DFT results

derived from HSE06, and from the study of self-trapping (r2SCAN+rVV10, with the carrier's self-interaction removed), with any spin-orbit correction predicts that In2SiF6 (space group Fm-3m, cubic) has a computed separation of the self-trapped hole level from the CBM (any SOC correction included in the gap) of 0.70 eV.

r2SCAN meta-GGA gives Pt5Cd3 (space group I4/mmm) a formation energy per atom of -0.33 eV/atom.

the study of adsorption in HSE06+D4 (starting from r2SCAN's structures) predicts that the (100) surface of BaAg2SiTe4 (space group I-42m) has an O* adsorption energy ΔE_ads (hybrid DFT, HSE06+D4) of 0.71 eV, a S* adsorption energy ΔE_ads (hybrid DFT, HSE06+D4) of 0.08 eV and a HSE06-D4 adsorption energy of O relative to that of S of 0.63 eV.

r2SCAN meta-GGA predicts that the (001) surface of Sc2ZrGe3 (space group Pnma) has a work function φ of 3.65 eV.

r2SCAN meta-GGA predicts that MnNi2(22-1) (space group C2/m, monoclinic) has a surface energy per unit area of 2.15 J/m2.

r2SCAN meta-GGA predicts that Nd4SmTbTa2N8(100) (space group C2/m, monoclinic) (remark: on (100), next to Nd) has a DFT-r2SCAN reaction barrier for NH3 dissociation from the adsorbed molecular precursor of 0.88 eV, a DFT-r2SCAN energy of side-by-side NH3 dissociation products of -2.64 eV and a r2SCAN saddle-point energy for NH3 dissociation of -0.04 eV.

r2SCAN meta-GGA predicts that SrSc6Hf7N14 (space group R-3, rhombohedral) has a cell volume per atom of 11.9 Å³/atom.

r2SCAN meta-GGA predicts that KSr2YPtZn3 (space group P3m1, trigonal) has a magnetization M of 0.00 μB/atom.

r2SCAN meta-GGA gives Y2Co17 (space group P63/mmc) a theoretical density of 8.22 g/cc, a decomposition energy (negative if stable) of 2 meV per atom, a cohesive energy of 4.73 eV/atom and a DOS at EF of 0.90 per eV per atom. In experiments on it, the density is 8.003 g/cm³ (Th2Ni17 type, X-ray density).

r2SCAN+rVV10 predicts that AcAsS (space group Pnma, orthorhombic) has an incompressibility of 70 GPa.

HSEsol gives BZT (barium zinc tantalum oxide) a formation energy per atom of -3.02 eV/atom.

the study of a defect (r2SCAN, against HSE06's band edges) gives an O vacancy defect in Cs2CuSbO4 (space group P21/m, monoclinic) an oxygen vacancy formation energy (oxygen-poor limit, EF at midgap) of 0.23 eV.

r2SCAN meta-GGA predicts that Cu3Al2 (space group Cmcm) has a magnetization M of 0.00 μB/atom.

r2SCAN meta-GGA gives WAl3 (space group C2/m, monoclinic) a formation energy per atom of -0.06 eV/atom.

r2SCAN meta-GGA predicts that Ca21HgSn6Te28 (space group R-3, rhombohedral) has a theoretical density of 4.85 g/cc, a decomposition energy (negative if stable) of 37 meV per atom and a cohesive energy of 3.74 eV/atom.

HSE06 hybrid DFT gives SrB5C2N2H3 (space group P1) a computed minimum direct band gap of 3.31 eV, a computed fundamental gap including spin–orbit effects of 3.14 eV, a theoretical density of 2.67 g/cc and a decomposition energy (negative if stable) of 49 meV per atom.

r2SCAN meta-GGA gives CsSc8Ge2S8 (space group P2/m, monoclinic) an incompressibility of 50 GPa.

r2SCAN+rVV10, against HSE06's band edges gives Sb replacing Te in CdZnBe2Te4 (space group I-4, tetragonal) an acceptor ionization energy of 0.72 eV, a distance of the deepest charge transition level from the closer band edge of 0.72 eV, an acceptor-related emission peak energy of 1.82 eV and a classical capture barrier of 3.29 eV.

r2SCAN meta-GGA gives Cu4In4PTe7 (space group F-43m, cubic) a computed bandgap of 0.00 eV.

a learned potential, on slabs that it relaxed and DFT didn't gives Nb3Hg2B4 (space group P-3m1) (face: (0 0 1)) a ⟨γ⟩_Wulff (MLIP-relaxed slabs, not DFT-relaxed) of 1.59 J/m2, a relative area of the predominant {hkl} family on the equilibrium crystal shape (ECS), from MLIP-optimized slabs without DFT reoptimization of 49 %, a Wulff shape flatness (MLIP-relaxed slabs, no DFT relaxation) of 2.29, an equilibrium crystal shape (ECS) elongation from MLFF-relaxed slabs without DFT relaxation of 1, a Wulff shape sphericity (MLIP-relaxed slabs, no DFT relaxation) of 0.83 and an A({001})/A_total in the Wulff construction (slabs relaxed by MLIP only, not DFT) of 49 %.

HSE06 hybrid DFT predicts that CdInAlO4 (space group P4122, tetragonal) has a computed bandgap of 3.22 eV.

r2SCAN meta-GGA gives zirconium oxide (space group Pbca, orthorhombic) a theoretical density of 5.77 g/cc, a decomposition energy (negative if stable) of -360 meV per atom and a cohesive energy of 7.53 eV/atom. In experiments on ZrO2 (phase not stated), the density is 6 g/cm³ (ceramic) and the cohesive energy is 7.573 eV per atom (heats of formation).

Boltzmann equation in PET-MAD, on a structure that the potential relaxed and DFT didn't gives Y2Al2C3 (space group R-3m) (temperature: 300) an average phonon linewidth-to-frequency ratio at 300 K from the Boltzmann transport equation with a machine-learned interatomic potential of 1.09 %, an off-diagonal share of the lattice thermal conductivity at 300 K in an MLIP-based BTE calculation of 1.40 %, a relative contribution of four-phonon processes to the scattering of heat-carrying modes at 300 K, from the Boltzmann transport equation with a machine-learned potential of 3.3 % and a mean free path above which phonons carry half of the heat at 300 K (Boltzmann transport, machine-learned potential) of 54.3 nm.

r2SCAN meta-GGA predicts that Sc3NbN4 (space group P63/mmc, hexagonal) has an incompressibility of 246 GPa.